{"compound": "InAlP2 (P-4m2) doped with tin to 3.4×10²⁰ cm⁻³ (3.12% of the indium sites)", "system": "chemically ordered alloy, ordered neutral dopants, lattice constants fixed at pristine r2SCAN values, dopant site symmetry -42m", "method": "r²SCAN", "remark": "not checked against measurements", "mean nearest-neighbor distance of Sn [Å]": 2.569, "displacement of Sn from the lattice site [Å]": 0.00, "mean nearest-neighbor distance of the replaced atom in the undoped host [Å]": 2.538}
{"compound": "substitutionally Sn-doped MgZnO2 (Pmc21, 6.25% of Zn sites, 1.3×10²¹ cm⁻³)", "system": "ordered alloy, periodic array of neutral dopants, at the undoped r2SCAN lattice, site symmetry m", "method": "r²SCAN", "remark": "not checked against measurements", "mean nearest-neighbor distance of Sn [Å]": 2.268, "shortest nearest-neighbor distance of Sn [Å]": 2.117, "longest nearest-neighbor distance of Sn [Å]": 2.694, "displacement of Sn from the lattice site [Å]": 0.12, "mean nearest-neighbor distance of the replaced atom in the undoped host [Å]": 1.982}